First-principles data

Formula  Symmetry  Theory  Colour parameter L*  Color coordinate a*  Colour coordinate b*  CIELAB chroma
Sr$_2$MgAu$_4$Sn$_3$  No. 115  DFT (r2SCAN)  80  -2  5  5
Ti$_2$Nb$_2$C$_3$  No. 12  DFT (r2SCAN)  75  2  2  3
In3Ga  P4/mmm  DFT (r2SCAN)  96  0.00  0.00  1
Y$_5$TiN$_6$  No. 12  DFT (r2SCAN)  58  -8  -4  9